{"compound": "gaseous YCl3(thf)", "system": "name: trichloro(tetrahydrofuran)yttrium", "method": "ωB97M-V//ωB97X-D3(BJ)", "Y 4d share of the extra electron's orbital in the relaxed anion [%]": 36, "Y 5s share of the extra electron's orbital in the relaxed anion [%]": 34, "share of the extra electron's orbital in the relaxed anion that lies outside the free atoms' occupied shells [%]": 23, "root-mean-square radius of the extra electron's orbital in the relaxed anion [Å]": 2.3}